1. tetragonal RhPd4Zn5 (P4/mmm, no. 123): MACE-MPA-0 (machine-learned potential) elastic constant C44 79.56 GPa, Poisson's ratio (Hill average) 0.365